Simulation summary

At the MS2 level, InGa$_5$P$_3$As$_3$ (space group Pm) (remark: doubtful: it includes the strain energy of another functional's geometry) shows a formation energy of -0.33 eV/atom.
According to PBE+D3(BJ), NbTi2Se6 (space group C2/m) has a formation energy of -1.02 eV/atom.
According to DFT-PBE, monoclinic Pb₂SeSO₆ (space group #6) (remark: doubtful: it includes the strain energy of another functional's geometry) has a formation energy of -1.12 eV/atom.
At the DFT (LDA) level, In$_2$GaAlSe$_6$ (space group R3) (remark: doubtful: it includes the strain energy of another functional's geometry) shows a formation energy of -0.51 eV/atom.
According to PBE+D3(BJ), WReS$_3$Te (space group P3m1) has a formation energy of -0.53 eV/atom.
At the SevenNet-l3i5 (machine-learned potential) level, SrSbP (space group P4/nmm) shows a formation energy of -0.71 eV/atom.
According to DFT-PBE, Pb$_6$SSe$_2$Te$_3$ (space group C2) has a formation energy of -0.46 eV/atom.
According to PBE+D3(BJ), BiSb$_3$Te$_6$ (space group R3m) has a formation energy of -0.15 eV/atom.
At the MACE-MPA-0 (machine-learned potential) level, Li$_2$TaBiN$_4$ (space group C2/m) shows a formation energy of -0.27 eV/atom.
At the rev-vdW-DF2 level, Zr$_2$SSe$_3$ (space group P3m1) shows a formation energy of -1.50 eV/atom.
At the PBE+D3(BJ) level, Nb2Mo2Se7Te (space group P3m1) shows a formation energy of -0.70 eV/atom.
At the MACE-MPA-0 (machine-learned potential) level, GaB$_6$P$_7$ (space group R3m) shows a formation energy of -0.30 eV/atom.
At the BLYP level, an isolated sheet of Hf$_3$ZrSSe$_7$ (remark: doubtful: it includes the strain energy of another functional's geometry) shows a formation energy of -1.41 eV/atom.
At the DFT-r2SCAN level, TaIrO$_4$ (space group Cmmm) (remark: doubtful: it includes the strain energy of another functional's geometry) shows a formation energy of -2.03 eV/atom.
According to LAK, Rb$_3$Ag$_3$Bi$_2$ (space group P-6m2) (remark: doubtful: it includes the strain energy of another functional's geometry) has a formation energy of -0.02 eV/atom.
According to DFT (LDA), an isolated sheet of cadmium dichloride has a formation energy of -1.22 eV/atom.